Calculated properties

Compound & Case & Theory & Remark & Result \\
\hline
reaction Ni(tmeda)Cl2* → Ni(tmeda)Cl* + Cl* on Ni-terminated δ-Ni2Si(100) (axes b < a < c) & tmeda: tetramethylethylenediamine & harmonic transition-state theory on optB88-vdW//rev-vdW-DF2 & the same calculation in rev-vdW-DF2 missed its lab check on barriers & log10 of the forward rate constant in s⁻¹ at 200 °C 10.6; log10 of the forward rate constant in s⁻¹ at 300 °C 11.1; log10 of the forward rate constant in s⁻¹ at 400 °C 11.5; log10 of the reverse rate constant in s⁻¹ at 300 °C, per site at unit coverages 0.2; log10 γ at 300 °C, γ = reaction probability per gas-surface collision 0.0 \\
subsurface H migration toward the (0001) surface of Ru & the most weakly bound atom of an adsorbed layer of 10.5 H atoms/nm² (6 per cell), with the others left on the surface, from its most stable site up to 2.15 Å deep to that on the surface & RPBE on rescaled rev-vdW-DF2 geometries & not checked against measurements; the saddle leads to a state with another adatom moved & overall activation energy (no ZPE) 0.06 eV \\